Simulation summary

formula, case, functional, remark, "electronic adsorption energy ΔE_ads, exothermic negative [eV]"
MeNH2 adsorbed on amorphous Al2O3 with 7.2 OH per nm², "coverage 0.90 per nm², intact", r2SCAN+rVV10, "not checked against measurements; one small patch, and a learned potential made the glass; the surface is metastable, as it has a lower form", -1.44
ClF3 adsorbed on α-cristobalite SiO2(101) with 4.9 Si-CH3 per nm², "coverage 0.61 per nm², intact", rev-vdW-DF2//r2SCAN+rVV10, "not checked against measurements; at best metastable, as a reacted form is lower in r2SCAN+rVV10", -0.42
"CHF3 adsorbed on Si(100)-(2×1), with one OH and one H on each dimer, and every OH on the same side of the row", "coverage 0.85 per nm², intact", ωB97M-V//r2SCAN+rVV10, not checked against measurements, -0.33
"SiH3(NiPr2) adsorbed at the fluorinated (-111) face of monoclinic HfO2, 18.3 F per square nanometre", "not dissociated, surface concentration 0.76E14 cm-2", ωB97M-V//r2SCAN+rVV10, "not checked against measurements; the surface is metastable, as it has a lower form; a bond of the surface opens", -0.90